1. CsBaIrH6 in F-43m: rSCAN theoretical minimum direct band gap 3.234 eV
2. CdHfF6, (001) film, about 8 Å thick, with Br for the outermost F: HSE06 hybrid DFT theoretical minimum direct band gap 4.581 eV